First-principles data

## RuMo2Si6 [P-3m1], at 3 gigapascals
r²SCAN results
lattice parameter a: 3.635 Å
unit cell dimension c: 11.84 Å
crystallographic density Dx: 5.657 g/cm³
mean distance to the closest neighbouring atom: 2.446 Å
smallest first-neighbour distance of ruthenium: 2.418 Å
longest Ru bond length in the first coordination shell: 2.432 Å

## Cs3AgO [P63/mmc], ε_biax = -2% in the (10-10) plane
LDA results
remark: doubtful
reciprocal of the direction-averaged inverse hole effective mass: 5.493 m_0

## Ga3AlN4 [Pm], ε_[010] = -1.2%, uniaxial
PBEsol results
lattice parameter a: 5.151 Å
cell length b: 3.126 Å
unit cell dimension c: 5.498 Å
crystallographic density Dx: 5.480 g/cm³
mean distance to the closest neighbouring atom: 1.914 Å
smallest first-neighbour distance of nitrogen: 1.893 Å

## Re2RuB2 [P4/mbm]
r²SCAN results
average volume per atom: 10.8 Å^3/atom

## rhombohedral BiAlO3 [R3c], +3.6% shear strain between [0001] and [1-100]
PBE results
effective mass of electrons: 0.40 m_0

## FeSi2 [P4/mmm]
PBE results
N(E) within ~0.2 eV of EF: 0.379 states/eV per atom
Fermi-surface average of vF: 2.290 10⁵ m/s
Voigt–Reuss–Hill shear modulus: 123.9 GPa
Hill-averaged Young's modulus: 303.2 GPa
second-order elastic constant C11: 327.3 GPa
second-order elastic constant C12: 83.32 GPa
measured: FeSi2 (Cmce): Young's modulus = 205 GPa

## Al4PAs3 [Pmm2], ε_biax = -1.6% in the (001) plane
PBEsol results
reciprocal of the direction-averaged inverse hole effective mass: 0.392 m_0
E(ε) − E(0): 4.189 meV/atom
mean in-plane stress σ∥ (positive = tensile): -1.889 GPa

## SnTeO4 [Cmmm]
TPSS results
reciprocal of the direction-averaged inverse hole effective mass: 0.608 m_0

## In5AlP6 [Cm], -3% uniaxial strain along [001], other dimensions held
PBEsol results
reciprocal of the direction-averaged inverse hole effective mass: 0.185 m_0
E(ε) − E(0): 8.876 meV/atom
σ_uniaxial (tensile > 0): -3.918 GPa

## Cd2SSe [P-4m2]
PBEsol results
average volume per atom: 26.5 Å^3/atom

## Mg4CBr4 [I4/mmm], at 6 GPa
HSE06@PBE results
calculated Eg^dir: 2.143 eV

## TiSSe [P3m1]
optB88-vdW results
remark: without LO-TO splitting
highest-frequency Γ mode without LO–TO splitting: 344 1/cm